KSrMnO4 (No. 19)
functional: r2SCAN+U shifted to the HSE06 gap
refractive index at 589 nm (along a): 1.97
refractive index at 589 nm (along b): 1.94
refractive index at 589 nm (along c): 1.96

Sc5Bi2Sb2 (No. 64)
functional: r²SCAN
plasma frequency: 1.37 eV
rms Fermi velocity: 2.08 ×10⁵ m/s
resistivity times mean free path: 57.8 ×10⁻¹⁶ Ω m²
lowest plasma frequency: 1.30 eV
highest plasma frequency: 1.44 eV
resistivity times mean free path along best axis: 53.4 ×10⁻¹⁶ Ω m²

Ca2Co3Rh2B4 (Fmmm)
functional: r²SCAN
field gradient Vzz (B): 0.76 ×10²¹ V/m²
field gradient's asymmetry (B): 0.68
quadrupole coupling size (B): 0.750 MHz
highest NQR line (B): 0.403 MHz

Hf4CoNiP2 (No. 6)
functional: r²SCAN
mean Bader charge (Hf): 1.54 e
mean Bader charge (Co): -1.43 e
mean Bader charge (Ni): -1.38 e
mean Bader charge (P): -1.67 e

BaSrAu2P2 (No. 164)
functional: r²SCAN
resistivity times mean free path along worst axis: 735 ×10⁻¹⁶ Ω m²

C9H13N3O3 (No. 2)
functional: HSE
calculated band gap: 3.5 eV

Y2ZrCu (No. 123)
functional: r²SCAN
states at the Fermi level per eV per atom of its element (Y 4d): 0.78
states at the Fermi level per eV per atom of its element (Zr 4d): 1.26
states at the Fermi level per eV per atom of its element (Cu 3d): 0.078

Hf4CS5 (No. 12)
functional: r²SCAN
elastic constant (C46): -9.1 GPa

Ti3Nb2Sn (No. 65)
functional: r²SCAN
states at Fermi level with spin-orbit coupling: 1.06 per eV per atom

TlTe (I4/mcm)
functional: r2SCAN+rVV10
permittivity at 633 nm (ε1): 6.9
permittivity at 633 nm (ε2): 21

CsSrTaS4 (No. 11)
functional: r2SCAN+rVV10
electron mass (along b): 0.74 m_e
electron mass (at 12° from c): 2.0 m_e
electron mass (at 12° from the normal to the bc plane): 4.3 m_e

U2Co2Al (P4/mbm)
functional: r²SCAN
elastic constant (C11): 122 GPa
elastic constant (C12): 93.0 GPa
elastic constant (C13): 101 GPa
elastic constant (C33): 166 GPa
elastic constant (C44): 46.9 GPa
elastic constant (C66): 57.2 GPa

BaPtIn2 (No. 63)
functional: r²SCAN
states at Fermi level with spin-orbit coupling: 0.40 per eV per atom

Rb3Mg2SnCl9 (No. 164)
functional: r2SCAN+rVV10
hole mass (in the ab plane): 1.4 m_e
hole mass (along c): 30 m_e

Hf4C2AsTe (No. 187)
functional: r²SCAN
states at the Fermi level per eV per atom of its element (Hf 5d): 0.44
states at the Fermi level per eV per atom of its element (C 2p): 0.077
states at the Fermi level per eV per atom of its element (As 4s): 0.009
states at the Fermi level per eV per atom of its element (As 4p): 0.19
states at the Fermi level per eV per atom of its element (Te 5s): 0.019
states at the Fermi level per eV per atom of its element (Te 5p): 0.12

Ba6S5 (No. 12)
functional: r2SCAN+rVV10
elastic constant (C44): 28.3 GPa
elastic constant (C55): 28.5 GPa
elastic constant (C66): 21.4 GPa
elastic constant (C15): -9.3 GPa
elastic constant (C25): 9.5 GPa
elastic constant (C35): 0.2 GPa